First-principles data

Within r2SCAN+rVV10, Ag3AsS3(11-20) [R3c] deposited on BaS3(101) [P-421m] is found to have an ideal work of separation of 0.584 J m-2, a shortest distance across the interface of 2.45 angstrom and an interface dipole of 1.04 eV.
the MgAl2Se4(0001) [R-3m]/NaErS2(0001) [R-3m] heterojunction was studied in r2SCAN+rVV10 with HSE06 band edges (remark: 4f levels left out), where its valence band discontinuity ΔEv (positive if higher in MgAl2Se4) equals -1.30 eV and its conduction band discontinuity ΔEc (positive if higher in MgAl2Se4) equals -2.48 eV.
Rb2PtS2(011) [Immm] with a TiN(100) [Fm-3m] overlayer was studied in r2SCAN+rVV10 with HSE06 band edges (remark: this method failed a lab check: a barrier's change between two metals on one substrate), where its Schottky barrier Φn equals 0.592 eV and its Schottky barrier Φp equals 1.82 eV.
P3121 IrGe4(0001) on P-3m1 Ge2Sb2Te5(0001) was studied in r2SCAN+rVV10 with HSE06 band edges (remark: this method failed a lab check: a barrier's change between two metals on one substrate), where its Schottky barrier Φn equals 0.374 eV and its Schottky barrier Φp equals -0.0415 eV.
P63/mmc Ti2InN(0001) on F-43m GaP(110) was studied in r2SCAN+rVV10 with HSE06 band edges (remark: this method failed a lab check: a barrier's change between two metals on one substrate), where its Schottky barrier Φn equals 0.922 eV and its Schottky barrier Φp equals 1.29 eV.
In(101) on Nb2O5(100) (B-type pentoxide structure) was studied in r2SCAN+rVV10, where its metal–substrate distance equals 2.33 angstrom.
Li2O(111) [Fm-3m] with a CoSi2(111) [Fm-3m] overlayer was studied in r2SCAN+rVV10 with HSE06 band edges (remark: this method failed a lab check: a barrier's change between two metals on one substrate), where its Schottky barrier Φn equals 5.45 eV and its Schottky barrier Φp equals 1.22 eV.
Within r2SCAN+rVV10, ZnGeN2(100) [Pna21] deposited on BN(0001) [P63/mmc] is found to have an ideal work of separation of 0.452 J m-2, a shortest distance across the interface of 1.68 angstrom and an interface dipole of 0.248 eV.
ZrO2(110) [Fm-3m] deposited on Ag3PO4(110) [P-43n] was studied in r2SCAN+rVV10, where its ideal work of separation equals 1.69 J m-2, its shortest distance across the interface equals 2.18 angstrom and its interface dipole equals -0.446 eV.
Within r2SCAN meta-GGA, tetragonal NaPd4Cd8 (I4/mmm, No. 139) is found to have an energy released on reaction with solid magnesium of 0.57 eV per Mg atom and a mass of Mg taken up in step 1 relative to initial sample mass of 2.2 %.
Within r2SCAN+rVV10 with HSE06 band edges, the Ga2Se3(010) [Cc]/CaTiO3(001) [Pnma] heterojunction is found to have a valence band discontinuity ΔEv (positive if higher in Ga2Se3) of 2.71 eV and a conduction band discontinuity ΔEc (positive if higher in Ga2Se3) of 0.840 eV.
Within r2SCAN+rVV10, Fm-3m NaBr(110) on F-43m LiAlGe(110) is found to have an ideal work of separation of 0.638 J m-2, a shortest distance across the interface of 2.54 angstrom and an interface dipole of -1.04 eV.
Within r2SCAN+rVV10, P4/nmm PbBrF(001) on C2/m Ga2O3(100) is found to have an ideal work of separation of 0.316 J m-2, a shortest distance across the interface of 2.97 angstrom and an interface dipole of -0.212 eV.
Within r2SCAN+rVV10, In(101) [I4/mmm] deposited on TlInTe2(110) [I4/mcm] (remark: this method failed a lab check: work of separation) is found to have an ideal work of separation of 0.368 J m-2.
Within r2SCAN+rVV10, the As(01-12)–single-layer MoSe2 interface is found to have an ideal work of separation (unrelaxed) of 0.387 J m-2, an interlayer spacing at the contact of 3.27 angstrom, a work function Φ of the contact of 4.54 eV and a ΔE_vac on adding the sheet of -0.0594 eV.
Bi2Al4O9(010) [Pbam] with a Mo(110) [Im-3m] overlayer, coincidence cell 2 was studied in r2SCAN+rVV10 with HSE06 band edges (remark: this method failed a lab check: a barrier's change between two metals on one substrate), where its Schottky barrier Φn equals 1.13 eV and its Schottky barrier Φp equals 2.73 eV.